With r²SCAN, we obtain for hexagonal YGa₂ in P6/mmm a CIELAB lightness L* of 74, a color coordinate a* of -2, a colour coordinate b* of 4 and a CIELAB chroma C* of 4.